Simulation summary

SrPbLa4O8 in Amm2 was studied in HSE06@PBE, where its computed band gap equals 4.34 eV.

A 2D sheet of HfTaSe4 was studied in GGA-PBEsol, where its work function equals 4.88 eV.

Within DFT-LDA, RhCo2 in Immm is found to have a net spin moment of 1.08 μB/atom.

Within PBE+D3, neutral H_{i} in ordered In0.5Ga0.5S0.5Se0.5 in R3m (28-atom cell, from the pure elements) (remark: doubtful: it includes the strain energy of another functional's geometry) is found to have a defect formation energy of 1.35 eV.

Neutral Al_{Ca} in C15 CaAl2 in Fd-3m (24-atom cell) was studied in r²SCAN, where its DOS within ~0.4 eV of E_F equals 0.468 states/eV per atom.

Within GGA-PBEsol, Ti2CN(10-10) in R-3m (5.2 Å film) is found to have a surface energy of 3.90 J m⁻².

A (001) film of Cu2Sb (about 12 Å thick) was studied in GGA-PBEsol, where its work function equals 4.61 eV.

DyGa2(11-20) in P6/mmm (4.3 Å film) was studied in GGA-PBE, where its work function equals 3.83 eV.